| crystal | symmetry | functional | result |
|---|---|---|---|
| Be2SnSiAs4 | I-4, tetragonal | r2SCAN with spin-orbit coupling | split-off energy Δ0 at the VBM in r²SCAN 0.312 eV; VB-edge spin splitting Δv from r2SCAN 0.000 meV; linear-in-k spin-splitting parameter of the valence band edge from r²SCAN 0.06 eV Å; relative weight of the Rashba component in the r2SCAN valence-band-edge spin texture 0.00 %; CB-edge spin splitting Δc from r2SCAN 0.000 meV |
| Sr3In2O6 | I4/mmm, tetragonal | DFT (r2SCAN) | particle elongation (Gibbs–Wulff construction) 1.211; flatness of the crystal's equilibrium form 1; percentage of total facet area from the dominant form in the equilibrium morphology 70 %; area-averaged γ of the equilibrium crystal shape (ECS) 0.82 J/m2; E_form (5 nm NP) -2.318 eV/atom; sphericity of the Wulff shape 0.87 |